Formula; System; Method; Remark; Result
rearranged form of fluorinated rutile TiO2(110), with terminal F and bridging F; recoil ejection of F from the surface, T = 0 K, cell area A = 1.15 nm², E_recoil = 6.419 eV, outward and ⊥ surface, outermost F bound to 1 surface Ti, single trajectory; r2SCAN molecular dynamics; -; "local magnetic moment in the atomic spheres of the F at 7.01 fs 0.00 Bohr magnetons; local magnetic moment in the atomic spheres of the F at 15.67 fs 0.00 Bohr magnetons; local magnetic moment in the atomic spheres of the F at 26.98 fs 0.25 Bohr magnetons; local magnetic moment in the atomic spheres of the F at 38.99 fs 0.40 Bohr magnetons; local magnetic moment in the atomic spheres of the F at 56.27 fs 0.52 Bohr magnetons"
initially bare Al(110), then modified (added F: 1.1 per nm²); recoil ejection of F from the surface, kick along the outward normal to the F atom, which has 1 F-Al bond to the surface and is outermost, 0.90 nm² cell at 0 K, one trajectory after a recoil of 6.581 eV; r2SCAN molecular dynamics; the fragment may still share charge with the slab where its flight was stopped; "local magnetic moment in the atomic spheres of the F at 6.87 fs 0.00 Bohr magnetons; local magnetic moment in the atomic spheres of the F at 14.92 fs 0.00 Bohr magnetons; local magnetic moment in the atomic spheres of the F at 22.86 fs 0.00 Bohr magnetons; local magnetic moment in the atomic spheres of the F at 34.17 fs 0.00 Bohr magnetons; local magnetic moment in the atomic spheres of the F at 47.46 fs 0.29 Bohr magnetons; local magnetic moment in the atomic spheres of the F at 59.46 fs 0.40 Bohr magnetons"